Calculated properties

r2SCAN run on interface between TiAl₂ and 3C-SiC (100) finished: specific interface energy γ_i = 2.24 J m⁻²
r2SCAN run on interface between RhSi and Si (110), with interfacial Au finished: specific interface energy γ_i = 1.09 J m⁻²
r2SCAN run on interface between In and GaAs (100) finished: specific interface energy γ_i = 0.28 J m⁻²
r2SCAN run on interface between NiSb and BeTe (110) finished: specific interface energy γ_i = 0.97 J m⁻²